TiSnTaSe6 in P3m1; vdW-DF3-opt2; mean atomic volume 23.1 Å3/atom
CsPbBr2Cl in Cmc2_1; r²SCAN+SOC; mean atomic volume 37.0 Å3/atom